{"formula": "La5Ir2Ge5", "sg": "No. 12", "xc": "DFT-r2SCAN", "real relative permittivity (n² − k²) at 633 nm": 2.3, "ε_2 at 633 nm": 14}
{"formula": "Sc3TiN4", "sg": "No. 65", "xc": "DFT-r2SCAN", "real relative permittivity (n² − k²) at 633 nm": 4.0, "ε_2 at 633 nm": 0.87}
{"formula": "Co2Rh4GaAl", "sg": "No. 123", "xc": "DFT-r2SCAN", "real relative permittivity (n² − k²) at 633 nm": 2.5, "ε_2 at 633 nm": 27}
{"formula": "Ca2AgAu3Ga4", "sg": "No. 115", "xc": "DFT-r2SCAN", "real relative permittivity (n² − k²) at 633 nm": -13, "ε_2 at 633 nm": 19}
{"formula": "RhPdZnGa", "sg": "No. 99", "xc": "DFT-r2SCAN", "real relative permittivity (n² − k²) at 633 nm": -2.6, "ε_2 at 633 nm": 13}
{"formula": "Hf2IrZn", "sg": "No. 123", "xc": "DFT-r2SCAN", "real relative permittivity (n² − k²) at 633 nm": 2.5, "ε_2 at 633 nm": 22}
{"formula": "CaPt2Si3", "sg": "No. 12", "xc": "DFT-r2SCAN", "real relative permittivity (n² − k²) at 633 nm": 0.65, "ε_2 at 633 nm": 22}
{"formula": "YRhPd2B", "sg": "No. 123", "xc": "DFT-r2SCAN", "real relative permittivity (n² − k²) at 633 nm": 9.8, "ε_2 at 633 nm": 21}
{"formula": "Pt12AgIn3", "sg": "No. 123", "xc": "DFT-r2SCAN", "real relative permittivity (n² − k²) at 633 nm": -9.1, "ε_2 at 633 nm": 30}
{"formula": "Ca2RhP", "sg": "No. 38", "xc": "DFT-r2SCAN", "real relative permittivity (n² − k²) at 633 nm": 6.1, "ε_2 at 633 nm": 16}
{"formula": "Mg2ZnAl", "sg": "No. 38", "xc": "DFT-r2SCAN", "real relative permittivity (n² − k²) at 633 nm": -32, "ε_2 at 633 nm": 35}
{"formula": "La3Ru2Ge4", "sg": "No. 12", "xc": "DFT-r2SCAN", "real relative permittivity (n² − k²) at 633 nm": 3.6, "ε_2 at 633 nm": 15}
{"formula": "La3Mg2In", "sg": "No. 123", "xc": "DFT-r2SCAN", "real relative permittivity (n² − k²) at 633 nm": -3.3, "ε_2 at 633 nm": 19}
{"formula": "ScMgZrPd", "sg": "No. 99", "xc": "DFT-r2SCAN", "real relative permittivity (n² − k²) at 633 nm": -7.9, "ε_2 at 633 nm": 18}
{"formula": "Mg6Pd7Al16", "sg": "No. 225", "xc": "DFT-r2SCAN", "real relative permittivity (n² − k²) at 633 nm": -11, "ε_2 at 633 nm": 23}
{"formula": "Ti5Os4Be", "sg": "P4/mmm", "xc": "DFT-r2SCAN", "real relative permittivity (n² − k²) at 633 nm": 28, "ε_2 at 633 nm": 30}
{"formula": "SrBi3", "sg": "No. 71", "xc": "r²SCAN+rVV10", "real relative permittivity (n² − k²) at 633 nm": -11, "ε_2 at 633 nm": 25}
{"formula": "Lu3PtAl3Si2", "sg": "No. 189", "xc": "DFT-r2SCAN", "real relative permittivity (n² − k²) at 633 nm": 13, "ε_2 at 633 nm": 23}
{"formula": "Au8In3Ga2", "sg": "No. 12", "xc": "DFT-r2SCAN", "real relative permittivity (n² − k²) at 633 nm": -22, "ε_2 at 633 nm": 20}
{"formula": "Ca2NiRhN2", "sg": "No. 47", "xc": "DFT-r2SCAN", "real relative permittivity (n² − k²) at 633 nm": -1.5, "ε_2 at 633 nm": 4.9}
{"formula": "TiSnS2", "sg": "R-3m", "xc": "DFT-r2SCAN", "real relative permittivity (n² − k²) at 633 nm": -4.5, "ε_2 at 633 nm": 9.6}
{"formula": "La5PtAg4", "sg": "P4/mmm", "xc": "DFT-r2SCAN", "real relative permittivity (n² − k²) at 633 nm": -0.91, "ε_2 at 633 nm": 12}
{"formula": "LaCuAsP", "sg": "No. 139", "xc": "DFT-r2SCAN", "real relative permittivity (n² − k²) at 633 nm": 4.2, "ε_2 at 633 nm": 11}
{"formula": "PaCoP", "sg": "P-3m1", "xc": "DFT-r2SCAN", "real relative permittivity (n² − k²) at 633 nm": 4.4, "ε_2 at 633 nm": 25}